Calculated properties

compound  system  method  mean bond distance of the stretching bonds [Å]  k∥ (Cartesian, interatomic, along the bond) [eV/Å²]
clean Ru(0001)  band of the C-C stretch of CH3 bonded to C (2 modes per cell) at the reacting site before the step ZnEt* → Zn* + Et* (earlier: ZnEt2 dissociates at its bond to Et), supercell cross-section 1.0 nm²  r2SCAN+rVV10  1.531  16.8